Ba2ZnMoO6(110) slab in Fm-3m, film 5.8 angstroms in thickness
functional: PET-OMat-S (machine-learned potential)
specific surface energy: 0.64 J m⁻²

moganite (SiO2), (001) face, film 10.3 angstroms in thickness
functional: r2SCAN
specific surface energy: 2.38 J m⁻²
experiment: SiO2 (amorphous): mean surface energy = 0.259 J/m² (296 K, heat of solution)

ZrGa2-type TiAl2(100) slab, film 5.9 angstroms in thickness
functional: PBE
specific surface energy: 1.72 J m⁻²

orthorhombic Cu2GeSe3 in Imm2, (010) surface, 17.8 Å film
functional: LDA
remark: doubtful: it includes the strain energy of another functional's geometry
specific surface energy: 0.41 J m⁻²

Zr4PtZn in C2/m, (100) surface, 21.4 Å film
functional: MACE-MPA-0 (machine-learned potential)
specific surface energy: 1.91 J m⁻²

CoCu(11-20) slab in P-6m2, film 6.1 angstroms in thickness
functional: SevenNet-0 (machine-learned potential)
specific surface energy: 1.88 J m⁻²

Mg3Zn2O5 in C2/m, (100) surface, 8.6 Å film
functional: LDA
specific surface energy: 2.90 J m⁻²

Ge3C in P63mc, (10-10) surface, 6.2 Å film
functional: MACE-MPA-0 (machine-learned potential)
specific surface energy: 0.63 J m⁻²

HfTaNbC3(010) slab in Imm2, film 4.5 angstroms in thickness
functional: r2SCAN
specific surface energy: 1.88 J m⁻²

FeB-type TiSi(100) slab, film 9.7 angstroms in thickness
functional: PBE+D2
remark: doubtful: it includes the strain energy of another functional's geometry
specific surface energy: 2.81 J m⁻²

B33 ZrNi in Cmcm, (010) surface, 9.9 Å film
functional: r2SCAN
specific surface energy: 1.64 J m⁻²

zinc blende CdO(110) slab, film 14.6 angstroms in thickness
functional: PBE+D3
specific surface energy: 1.10 J m⁻²
experiment: CdO (Fm-3m): mean surface energy = 0.5 J/m² (rough surface enthalpy from heat of dissolution of powder, heat of solution calorimetry)

PdNi2(001) slab in C2/c, film 4.2 angstroms in thickness
functional: vdW-DF
remark: doubtful: it includes the strain energy of another functional's geometry
specific surface energy: 1.47 J m⁻²

Lu2In3N5(010) slab in Immm, film 9.5 angstroms in thickness
functional: PET-OMat-S+D3(BJ) (machine-learned potential)
specific surface energy: 1.24 J m⁻²

Ga3P2As in P3m1, (11-20) surface, 5.8 Å film
functional: MS2
remark: doubtful: it includes the strain energy of another functional's geometry
specific surface energy: 0.84 J m⁻²

ZrO2 in Pca21, (100) surface, 7.8 Å film
functional: PBE
remark: doubtful: it includes the strain energy of another functional's geometry
specific surface energy: 1.07 J m⁻²
experiment: ZrO2 (phase not stated): mean surface energy = 0.6 J/m²

L10 NiFe(110) slab in P4/mmm, film 3.5 angstroms in thickness
functional: PET-OMat-S (machine-learned potential)
specific surface energy: 2.45 J m⁻²

PbSiO4(100) slab in Pmn21, film 9.0 angstroms in thickness
functional: LDA
remark: doubtful
specific surface energy: 0.55 J m⁻²

θ-Al2Cu(101) slab in I4/mcm, film 7.5 angstroms in thickness
functional: PET-MAD-S 1.6 (machine-learned potential)
specific surface energy: 1.25 J m⁻²

MoOS(100) slab in Cmmm, film 13.8 angstroms in thickness
functional: MACE-MPA-0 (machine-learned potential)
specific surface energy: -0.31 J m⁻²

In2O3(0001) slab in P3121, film 4.9 angstroms in thickness
functional: PBE
remark: doubtful: it includes the strain energy of another functional's geometry
specific surface energy: 1.11 J m⁻²

CrB-type CaSi(001) slab, film 5.8 angstroms in thickness
functional: PET-OMat-S (machine-learned potential)
specific surface energy: 0.89 J m⁻²

anti-ThCr2Si2-type La2BiO2(101) slab, film 7.7 angstroms in thickness
functional: PBEsol
specific surface energy: 0.83 J m⁻²

δ′-NbN(10-10) slab in P63/mmc, film 5.2 angstroms in thickness
functional: PBEsol
remark: doubtful: it includes the strain energy of another functional's geometry
specific surface energy: 2.42 J m⁻²